Relaxed structures from a DFT study of interstitial H in amorphous In-Sn oxide (In:Sn = 5:1)

They can include metastable forms and reference structures, such as a clean host or a free molecule. Learned potentials proposed many of the starting structures, and made any amorphous part.

A periodic cell (HIn50O95Sn10, charge -1), relaxed in r2SCAN:
156
Lattice="12.5885 0 0 0 12.5885 0 0 0 12.5885" pbc="T T T"
O 8.66 5.574 0.003
In 7.785 7.559 0.051
O 3.361 8 0.091
In 4.437 6.106 0.33
In 7.03 4.328 0.371
In 0.27 3.391 0.51
O 2.348 2.604 0.553
O 10.699 3.755 0.554
O 0.858 9.419 0.888
In 11.314 9.102 0.985
In 4.353 9.603 0.974
O 3.72 11.675 0.95
O 6.918 0.17 1.05
O 6.37 6.276 1.071
O 12.209 6.963 1.094
O 10.168 10.995 1.128
O 4.665 4.019 1.18
In 1.926 0.583 1.468
In 8.027 10.758 1.509
O 2.639 5.956 1.653
In 11.124 0.137 1.817
O 0.004 1.616 1.779
O 9.536 1.596 1.786
O 8.141 8.542 1.957
O 5.948 10.21 2.192
In 5.204 12.234 2.345
O 7.644 3.73 2.442
In 2.905 3.774 2.358
O 10.299 5.753 2.351
In 9.799 3.684 2.531
O 0.623 4.254 2.521
In 7.67 1.373 2.762
In 1.422 9.777 2.837
O 1.197 11.816 2.842
O 3.486 9.095 2.896
In 12.353 6.23 3.115
O 11.156 8.848 3.064
In 6.409 8.303 3.16
O 2.386 1.808 3.267
In 9.531 7.459 3.347
O 7.767 11.82 3.304
O 5.655 1.366 3.438
O 5.114 6.705 3.367
In 6.517 5.171 3.465
In 3.08 6.993 3.453
O 1.093 7.836 3.738
In 0.372 2.482 3.814
O 10.987 12.09 3.776
O 10.873 2.796 4.073
O 3.269 4.626 4.224
O 7.677 6.766 4.206
O 4.025 11.906 4.3
O 8.973 8.952 4.732
In 10.72 10.235 4.724
O 8.208 1.686 4.832
In 1.977 12.505 4.768
O 11.148 6.153 4.971
O 6.002 9.293 4.97
In 3.977 9.865 4.977
O 1.855 10.336 4.969
In 10.142 0.844 5.143
In 7.549 10.752 5.064
O 0.293 0.961 5.27
O 6.133 4.248 5.287
In 5.203 0.739 5.397
O 8.927 4.456 5.463
Sn 1.538 5.367 5.52
O 3.261 7.804 5.514
O 0.446 3.726 5.701
O 9.308 11.558 5.718
In 4.253 3.63 5.827
In 10.905 4.051 5.896
In 1.185 8.634 5.906
Sn 7.665 3.127 6.135
O 3.474 1.767 6.218
In 7.943 7.635 6.168
O 11.692 9.048 6.164
O 6.197 11.807 6.419
O 10.675 2.053 6.821
O 6.051 2.122 6.899
O 3.062 5.011 6.859
O 0.718 6.794 6.873
In 11.142 7.078 6.903
In 4.261 6.776 7.018
O 7.932 9.575 7.022
O 3.973 10.034 7.149
O 11.309 11.653 7.176
In 12.467 0.808 7.345
H 0.93 3.127 7.277
O 6.161 7.523 7.334
O 1.846 12.429 7.306
O 9.178 6.749 7.639
In 5.968 9.842 7.635
In 9.106 11.203 7.813
O 8.429 0.573 7.859
O 11.185 4.876 7.964
O 1.422 9.416 7.976
O 0.979 2.609 8.117
O 8.262 3.49 8.098
In 6.368 0.341 8.315
In 2.959 1.616 8.351
In 12.006 10.178 8.372
Sn 2.704 11.003 8.42
O 5.158 5.188 8.456
O 4.248 12.458 8.743
In 9.706 1.81 8.794
O 3.198 7.19 8.796
O 11.634 8.103 8.811
In 1.033 7.337 8.943
Sn 9.428 5.113 9.014
O 7.143 11.045 9.052
O 11.573 0.913 9.293
O 1.399 5.296 9.319
In 6.371 3.696 9.416
In 6.445 6.978 9.437
O 5.466 8.992 9.538
O 10.041 10.334 9.46
Sn 3.426 5.237 9.643
O 3.693 3.204 9.742
In 12.403 4.035 9.762
O 7.644 5.354 9.845
O 0.588 11.297 9.773
O 6.424 1.693 9.865
O 10.194 3.394 10.117
O 2.267 0.862 10.169
O 10.45 6.176 10.437
In 10.145 8.321 10.374
O 3.057 10.4 10.43
O 7.93 8.194 10.492
In 3.725 8.367 10.59
Sn 0.34 0.602 10.769
O 4.825 6.561 10.775
Sn 6.763 10.027 10.782
O 1.454 8.047 10.885
O 8.779 0.532 10.97
O 0.228 2.571 11.18
O 5.752 11.718 11.291
In 3.692 12.328 11.284
O 5.652 4.101 11.369
In 10.036 11.406 11.409
O 11.483 9.768 11.523
In 1.014 10.122 11.51
Sn 6.792 0.878 11.705
O 2.925 5.035 11.668
Sn 3.93 3.174 11.922
O 12.562 5.182 11.864
In 9.819 2.133 12.048
O 8.267 10.431 12.026
O 11.267 0.444 12.106
O 4.748 1.382 12.141
O 1.399 12.184 12.249
O 7.778 2.542 12.319
O 5.931 8.898 12.276
O 9.965 7.825 12.517
Sn 10.66 5.833 12.566
In 1.405 6.721 12.587

A periodic cell (HIn50O95Sn10, charge -1), relaxed in HSE06:
156
Lattice="12.5885 0 0 0 12.5885 0 0 0 12.5885" pbc="T T T"
Sn 10.603 5.8 0
In 1.377 6.744 0.032
O 3.336 8.062 0.047
In 7.785 7.548 0.086
In 4.41 6.149 0.29
In 6.957 4.327 0.392
O 2.331 2.636 0.549
In 0.224 3.411 0.485
O 10.641 3.693 0.513
O 0.809 9.652 0.932
O 6.325 6.289 1.029
In 11.319 9.093 1.024
In 4.399 9.579 0.983
O 3.741 11.612 0.969
O 6.853 0.114 1.091
O 4.642 4.037 1.136
O 10.172 11.028 1.118
O 12.297 7.133 1.206
In 1.904 0.649 1.499
In 8.019 10.732 1.528
O 2.664 6.021 1.649
In 11.063 0.179 1.799
O 9.486 1.591 1.809
O 12.562 1.609 1.758
O 8.151 8.506 2.004
O 5.971 10.195 2.243
In 2.865 3.836 2.301
O 10.333 5.74 2.287
In 5.166 12.192 2.385
In 9.774 3.68 2.497
O 7.625 3.764 2.457
O 0.615 4.268 2.49
In 7.65 1.32 2.756
In 1.516 9.82 2.849
O 3.545 9.078 2.907
O 1.369 11.856 2.903
In 12.411 6.281 3.109
O 11.09 8.855 3.076
O 2.385 1.895 3.246
In 6.434 8.287 3.191
O 7.891 11.77 3.333
O 5.149 6.698 3.396
In 9.553 7.403 3.395
O 5.677 1.308 3.463
In 6.542 5.168 3.532
In 3.107 7 3.48
In 0.369 2.502 3.788
O 1.133 7.926 3.767
O 11.03 12.103 3.762
O 10.874 2.81 4.022
O 3.273 4.681 4.139
O 7.692 6.752 4.257
O 4.106 11.886 4.357
In 10.72 10.224 4.658
O 8.186 1.648 4.832
O 9.017 8.894 4.811
In 2.075 12.522 4.809
O 11.087 6.228 4.918
O 6.06 9.27 4.998
In 4.041 9.838 4.99
O 1.951 10.348 4.999
In 10.107 0.824 5.084
In 7.618 10.714 5.095
O 0.38 0.98 5.235
O 6.085 4.181 5.294
In 5.308 0.706 5.439
O 8.901 4.403 5.367
Sn 1.481 5.442 5.476
O 3.29 7.796 5.553
In 4.151 3.628 5.69
O 0.41 3.781 5.652
In 10.872 4.068 5.841
O 9.392 11.516 5.758
In 1.248 8.692 5.966
Sn 7.648 3.112 6.109
O 3.557 1.746 6.171
In 7.927 7.613 6.216
O 11.753 9.172 6.158
O 6.302 11.769 6.44
O 10.688 2.033 6.702
O 3.023 5.021 6.765
In 11.129 7.238 6.8
O 6.132 2.045 6.926
O 0.662 6.842 6.886
H 1.081 3.111 7.015
In 4.239 6.74 7.068
O 7.96 9.538 7.08
O 4.032 9.992 7.155
In 12.532 0.819 7.263
O 1.879 12.4 7.253
O 6.149 7.482 7.391
O 11.28 11.767 7.427
O 9.266 6.672 7.563
In 6.009 9.836 7.68
O 1.183 2.622 7.87
In 9.133 11.17 7.857
O 8.501 0.527 7.972
O 8.271 3.494 8.028
O 11.16 4.641 7.987
O 1.429 9.519 8.028
In 3.056 1.599 8.312
In 6.444 0.337 8.354
In 12.018 10.193 8.436
Sn 2.81 11.038 8.362
O 5.061 5.127 8.48
In 9.77 1.897 8.642
O 4.33 12.469 8.578
O 3.094 7.141 8.803
O 11.608 8.118 8.793
Sn 9.461 5.091 9.033
In 0.926 7.23 8.996
O 7.143 11.02 9.098
O 11.808 1.411 9.184
O 1.334 5.207 9.346
In 6.383 3.692 9.407
In 12.502 3.659 9.415
In 6.409 6.988 9.499
O 10.01 10.292 9.515
O 5.426 9.007 9.579
Sn 3.366 5.201 9.668
O 7.627 5.36 9.729
O 3.586 3.166 9.794
O 6.425 1.699 9.894
O 2.253 0.663 9.987
O 0.265 11.371 9.974
O 10.022 3.329 10.145
O 10.407 6.185 10.444
In 10.125 8.304 10.415
O 2.971 10.434 10.367
O 7.901 8.176 10.522
In 3.626 8.381 10.537
O 4.76 6.59 10.749
Sn 0.355 0.662 10.769
Sn 6.743 10.018 10.825
O 1.388 8.055 10.891
O 8.68 0.438 11.143
O 0.399 2.638 11.155
O 5.624 4.11 11.332
O 5.686 11.7 11.288
In 3.609 12.301 11.369
In 0.945 10.153 11.529
In 10.026 11.371 11.453
O 11.428 9.686 11.574
Sn 6.721 0.847 11.749
O 2.906 5.056 11.676
Sn 3.913 3.187 11.925
O 11.242 0.5 11.995
In 9.691 2.134 11.993
O 4.684 1.373 12.126
O 12.512 5.266 12.066
O 8.258 10.364 12.068
O 1.482 12.301 12.247
O 5.961 8.886 12.323
O 7.666 2.504 12.415
O 8.608 5.538 12.57
O 9.959 7.766 12.571

A periodic cell (In50O95Sn10), relaxed in r2SCAN:
155
Lattice="12.5885 0 0 0 12.5885 0 0 0 12.5885" pbc="T T T"
O 8.482 5.587 0.069
In 7.747 7.617 0.106
O 10.028 7.779 0.069
O 3.314 8.006 0.065
In 4.356 6.113 0.285
In 0.251 3.526 0.397
O 10.627 3.718 0.449
In 1.284 7.153 0.369
O 2.294 2.632 0.528
In 6.853 4.352 0.545
O 0.997 9.464 0.861
O 3.727 11.578 0.948
In 4.286 9.531 1.021
O 6.831 0.054 1.077
O 4.63 4.043 1.197
O 6.224 6.508 1.185
In 11.35 9.186 1.157
O 10.128 11.019 1.19
In 1.906 0.703 1.513
In 7.968 10.709 1.55
O 12.529 1.635 1.737
O 2.657 6.01 1.713
In 11.044 0.189 1.829
O 9.428 1.564 1.781
O 12.351 7.372 1.792
O 8.217 8.521 2.043
In 2.814 3.862 2.309
O 10.266 5.703 2.291
O 5.884 10.042 2.269
In 9.733 3.616 2.405
O 0.57 4.198 2.426
In 5.156 12.113 2.402
O 7.592 3.718 2.514
In 7.56 1.343 2.729
In 1.323 9.905 2.906
O 3.327 8.916 2.951
O 1.483 11.942 2.977
In 6.37 8.059 3.076
In 12.269 5.918 3.241
O 11.849 9.554 3.227
O 2.396 2 3.266
O 7.683 11.776 3.335
O 5.575 1.313 3.428
In 9.601 7.404 3.411
In 3.188 6.848 3.574
In 0.279 2.469 3.75
O 5.209 6.442 3.731
O 10.987 12.304 3.834
In 6.796 5.029 3.915
O 10.729 2.84 4.035
O 2.904 4.688 4.308
O 7.776 6.81 4.277
O 4.144 11.762 4.348
O 1.189 6.836 4.425
O 9.292 8.966 4.727
O 7.971 1.601 4.888
O 6.087 9.123 4.942
In 4.045 9.729 4.949
In 10.933 10.443 4.893
In 2.16 12.55 4.921
O 10.859 6.279 4.951
O 1.898 10.2 4.99
In 7.642 10.585 5.026
In 9.948 0.904 5.136
O 0.437 1.052 5.229
O 0.112 4.158 5.223
In 5.402 0.585 5.409
O 8.574 4.386 5.358
O 5.879 4.048 5.465
In 3.94 3.407 5.58
O 3.309 7.691 5.65
O 9.304 11.558 5.749
In 10.634 4.128 5.819
Sn 1.504 5.358 5.821
O 3.513 1.491 6.06
In 1.332 8.603 6.145
In 7.975 7.59 6.212
Sn 7.475 2.994 6.262
O 11.836 9.104 6.295
O 6.331 11.652 6.458
O 10.592 2.123 6.723
O 3.086 4.864 6.92
In 11.113 7.205 6.892
O 5.976 1.91 7.041
O 0.642 6.732 7.041
O 8.026 9.492 7.013
In 4.347 6.628 7.095
O 4.023 9.95 7.115
In 12.543 0.898 7.231
O 11.353 11.723 7.185
O 1.843 12.3 7.245
O 6.212 7.478 7.403
O 9.231 6.646 7.617
In 6.027 9.76 7.628
O 1.207 2.574 7.802
In 9.103 11.175 7.835
O 8.437 0.541 7.916
O 11.114 4.688 7.933
O 8.195 3.479 8.083
O 1.45 9.442 8.137
In 2.98 1.59 8.329
In 6.38 0.264 8.426
In 12.027 10.214 8.399
Sn 2.827 10.98 8.363
O 5.132 5.199 8.551
O 4.267 12.448 8.646
In 9.699 1.864 8.702
O 3.075 7.098 8.806
O 11.591 8.111 8.874
Sn 9.438 5.075 9.076
O 7.183 10.959 9.062
O 11.731 1.344 9.173
In 12.572 3.561 9.2
In 0.881 7.184 9.162
O 1.314 5.164 9.394
In 6.342 3.685 9.491
In 6.419 6.969 9.534
O 10.057 10.348 9.497
O 5.419 8.991 9.554
O 3.729 3.156 9.746
Sn 3.358 5.182 9.683
O 7.632 5.342 9.835
O 6.427 1.688 9.93
O 0.284 11.415 9.921
O 2.256 0.778 10.125
O 9.961 3.334 10.155
O 2.98 10.431 10.396
O 10.391 6.177 10.492
O 7.927 8.183 10.546
In 10.146 8.344 10.477
In 3.612 8.366 10.54
Sn 0.326 0.697 10.795
O 4.754 6.595 10.794
Sn 6.722 10.025 10.816
O 1.366 8.102 10.959
O 8.663 0.453 11.099
O 0.288 2.711 11.102
O 5.698 11.738 11.207
O 5.629 4.137 11.425
In 3.612 12.295 11.383
In 0.949 10.208 11.499
In 10.005 11.393 11.469
O 2.911 4.955 11.677
O 11.429 9.75 11.662
Sn 6.709 0.866 11.777
Sn 3.906 3.159 11.928
O 11.209 0.512 12.025
In 9.661 2.134 11.985
O 8.254 10.345 12.079
O 4.681 1.36 12.205
O 5.903 8.931 12.303
O 1.391 12.274 12.301
O 12.502 5.565 12.371
O 7.637 2.527 12.495
Sn 10.486 5.782 12.558
